First-principles data

AlSiS (space group C2/m, No. 12) was studied in AFQMC, where its cohesive energy equals 4.512 eV atom⁻¹.